| crystal | space group | case | theory | remark | result |
|---|---|---|---|---|---|
| tetragonal Mg2FeIr4Ge3 | No. 115 | - | GGA-PBEsol | - | near-Fermi-level density of states (DOS, window half-width ≈ 0.2 eV) 0.503 states/eV per atom; spin polarisation of the electronic states near the Fermi level -14.06 %; largest local magnetic moment (spin contribution) 2.609 μB |
| PtBr2 | Pa-3 | - | DFT-LDA | doubtful: the cell is unstable against strain in DFT | G_VRH 12.70 GPa; VRH Young's modulus 36.61 GPa; elastic stiffness constant C11 113.7 GPa; elastic stiffness constant C12 98.12 GPa; elastic stiffness constant C44 17.65 GPa; Poisson's ratio (Voigt–Reuss–Hill average) 0.441 |
| triclinic C10Br22 | No. 2 | - | rVV10 | - | atomic volume 24.5 Å³ per atom |
| tetragonal Sr2IrPtSi2 | No. 115 | - | PBEsol+SOC | - | near-Fermi-level density of states (DOS, window half-width ≈ 0.2 eV) 0.343 states/eV per atom |
| rhombohedral Cu2InGaO4 | No. 166 | - | SevenNet-l3i5 (machine-learned potential) | - | atomic volume 12.8 Å³ per atom |
| rock-salt cobalt mononitride | - | - | WC | - | near-Fermi-level density of states (DOS, window half-width ≈ 0.4 eV) 1.381 states/eV per atom |
| cubic LiCu3ZrTe4 | No. 215 | applied [001]–[110] shear of +3.6% | DFT-LDA | - | theoretical band-gap energy 1.35 eV |
| trigonal Mg5ZnSTe5 | No. 156 | - | r²SCAN-L | - | electron band mass 0.21 mₑ |
| orthorhombic C5H5NO3 | No. 62 | at a pressure of 2 GPa | rev-vdW-DF2 | - | theoretical band-gap energy 3.67 eV |
| monoclinic TiSeS4 | No. 10 | constrained to the ZrSeS4 lattice | rev-vdW-DF2 | - | G_VRH 20.90 GPa; VRH Young's modulus 47.82 GPa; Poisson's ratio (Voigt–Reuss–Hill average) 0.144 |
| tetragonal Pd2Pt2Al | No. 139 | constrained to the Pd2Au2Al lattice | SCAN+rVV10 | - | theoretical band-gap energy 0.00 eV |
| Cu4CdHgI8 | Amm2 | - | r²SCAN | - | electron band mass 0.30 mₑ |